* interstitial Ag near the interface of amorphous HfO2 on amorphous InGaZn4O7, 3.7 Å into the amorphous InGaZn4O7 from interface 2, bonded to 4 O at charge +5, bonded to 3 O + 3 Zn at charge +1: TASK (remark: one site in one model; one charge is only metastable; the glass itself may hold the carrier; includes a wider rearrangement of the stack; involves a charge at which the stack's own anions bond to each other; the defect moves or rebonds away from this site; not converged with the cell's size; its depth differs with its charge) ε(+5/+4) − E_VBM, a-InGaZn₄O₇ -0.14 eV